| Compound | System | Theory | Smallest W-W separation within the cluster [Å] | Closest contact with a surface C atom [Å] | Cluster charge by Bader (QTAIM) partitioning [e] | Total Hirshfeld spin moment of the cluster [μB] | Metal–support adhesion energy of the whole cluster, with the free cluster held in its adsorbed shape (positive if bound) [eV] |
|---|---|---|---|---|---|---|---|
| supported W_4 cluster on a graphene sheet | lowest flat-lying form | r²SCAN+rVV10 | 2.34 | 2.21 | 1.46 | 0.3 | 1.96 |